First-principles data

We ran r2SCAN meta-GGA on Ta6Au5C4 (tantalum gold carbide) [R-3m, #166] (metal: Al, role: anode) and found that its mean Al half-cell voltage on discharge to 0.05 V is 0.18 V, its capacity for aluminum uptake on discharge to 0.05 V is 607 mAh/g and its ΔV/V (Al half-cell, discharged to 0.05 V) is 124 %.